rev-vdW-DF2 gives Ru/Si-terminated CsCl-type RuSi(110) precovered with 14.4 F per nm², with SiCl adsorbed (surface cell area 0.97 nm²) (remark: the surface itself rearranges; the layer rearranges into a lower form than its reference; an adsorbed state may be short-lived; the layer has a lower arrangement that the search missed; the search may have missed a lower arrangement of the layer; may include a further rebuilding of the surface; the layer is metastable) a net charge of the adsorbed species by Bader analysis of 0.54 e, a ΔΦ (after minus before adsorption) of -0.18 eV and a wavenumber of the stiffest harmonic adsorbate mode of 565 cm-1.
rev-vdW-DF2 gives IrCl₃ on Al/Ir(111) at an Al precoverage of 11.6 atoms/nm² (surface cell area 1.03 nm²) (remark: an adsorbed state may be short-lived; it may split as it lands; the search may have missed a lower arrangement of the layer) a net charge of the adsorbed species by Bader analysis of -2.83 e, a ΔΦ (after minus before adsorption) of 1.13 eV and a wavenumber of the stiffest harmonic adsorbate mode of 312 cm-1.
rev-vdW-DF2 gives SiHBr/ScSi(010) (Sc/Si-terminated, axis convention c < a < b) (remark: some starts fell apart, so it may be short-lived) a net charge of the adsorbed species by Bader analysis of -1.21 e, a ΔWF on adsorption, 1.16 nm² per adsorbate of 1.48 eV and a wavenumber of the stiffest harmonic adsorbate mode of 1496 cm-1.
r²SCAN+rVV10 predicts that SF₆ on GaN(0001) with the top Ga atoms 75% NH₂- and 25% NH₃-covered (coverage 0.95 × 10¹⁴ cm⁻², molecular state) (remark: the slab has an unscreened polarization field) has a net charge of the adsorbed species by Bader partitioning of -0.02 e and an adsorption-induced vacuum level shift of -0.05 eV.
rev-vdW-DF2 gives atomic I adsorbed on Rh(111) precovered with 11.9 F per nm² (1.01 nm² cell) a net charge of the adsorbed species by Bader analysis of 0.39 e, a ΔΦ (after minus before adsorption) of -0.58 eV and a wavenumber of the stiffest harmonic adsorbate mode of 145 cm-1.
rev-vdW-DF2 gives CH2CN adsorbed on Ni/Si-terminated NiSi(010) (axes b < a < c) a net charge of the adsorbed species by Bader analysis of -1.96 e, a ΔWF on adsorption, 1.16 nm² per adsorbate of -0.19 eV and a wavenumber of the stiffest harmonic adsorbate mode of 3007 cm-1.
rev-vdW-DF2 predicts that the C(CH₃)(SiI)CHCHCHCH ring adsorbed on the silicon-terminated (210) face of HfSi (axes ordered b < c < a) (remark: some starts fell apart, so it may be short-lived) has a net charge of the adsorbed species by Bader analysis of -0.64 e, a ΔWF on adsorption, 1.07 nm² per adsorbate of -0.25 eV and a wavenumber of the stiffest harmonic adsorbate mode of 3127 cm-1.
rev-vdW-DF2 predicts that Al(CH₃CH(CH₂)CH₃)(CH₂CHCH₂) adsorbed at the (100) face of NiAl with Al termination has a net charge of the adsorbed species by Bader analysis of -1.78 e, a ΔWF on adsorption, 1.0 nm² per adsorbate of -0.11 eV and a wavenumber of the stiffest harmonic adsorbate mode of 2997 cm-1.
rev-vdW-DF2 gives Al(Me-amd) adsorbed on Al/Cu-terminated η2-CuAl(001) (axes b < c < a) (Me-amd: N,N'-dimethylacetamidinate) a net charge of the adsorbed species by Bader analysis of -1.05 e, a ΔWF on adsorption, 1.23 nm² per adsorbate of -0.52 eV and a wavenumber of the stiffest harmonic adsorbate mode of 3012 cm-1.
rev-vdW-DF2 gives Hf(CpH)Cl adsorbed on Hf/N-terminated HfN(100) a net charge of the adsorbed species by Bader analysis of -0.45 e, a ΔWF on adsorption, 1.03 nm² per adsorbate of 0.79 eV and a wavenumber of the stiffest harmonic adsorbate mode of 3138 cm-1.
rev-vdW-DF2 gives SiH₃CH₃(ads) on Si-terminated t-WSi₂(112) (F precoverage = 16.9 nm⁻²) (surface cell area 1.24 nm²) (remark: the surface itself rearranges; the layer rearranges into a lower form than its reference; the layer has a lower arrangement that the search missed; may include a further rebuilding of the surface) a net charge of the adsorbed species by Bader analysis of 0.05 e, a ΔΦ (after minus before adsorption) of -0.23 eV and a wavenumber of the stiffest harmonic adsorbate mode of 3034 cm-1.
r²SCAN+rVV10 predicts that MoCl5 adsorbed on bare GaAs(110) (coverage 0.74 per nm², intact) (remark: partly dissociated, with a bond stretched by over 18%) has a net charge of the adsorbed species by Bader partitioning of -1.07 e, an adsorption-induced vacuum level shift of 0.69 eV and an adsorbate spin magnetic moment from Hirshfeld partitioning (absolute value) of 2.00 μ_B.
rev-vdW-DF2 predicts that Co(CH2CHCH)(CO)3 adsorbed on Co/Si-terminated CoSi2(110) has a net charge of the adsorbed species by Bader analysis of -1.99 e, a ΔWF on adsorption, 1.62 nm² per adsorbate of -0.18 eV and a wavenumber of the stiffest harmonic adsorbate mode of 3050 cm-1.
rev-vdW-DF2 predicts that MoHCp(CO)3 adsorbed on Mo(110) precovered with 1.7 (Cp) per nm² (surface cell area 1.75 nm²) (remark: an adsorbed state may be short-lived; it may split as it lands) has a net charge of the adsorbed species by Bader analysis of -2.99 e, a ΔΦ (after minus before adsorption) of -0.12 eV and a wavenumber of the stiffest harmonic adsorbate mode of 3157 cm-1.
r²SCAN+rVV10 predicts that AsH3 adsorbed on Ge(100)-(2×1), with one OH and one H on each dimer, and every OH on the same side of the row (coverage 0.78 per nm², intact) has a net charge of the adsorbed species by Bader partitioning of 0.02 e and an adsorption-induced vacuum level shift of -0.01 eV.
rev-vdW-DF2 gives atomic iodine on the Ni-terminated (100) surface of δ-Ni₂Si (lattice axes b < a < c), precovered with 5.7 Cl atoms per nm² (surface cell area 1.05 nm²) a net charge of the adsorbed species by Bader analysis of -0.14 e, a ΔΦ (after minus before adsorption) of -0.18 eV and a wavenumber of the stiffest harmonic adsorbate mode of 133 cm-1.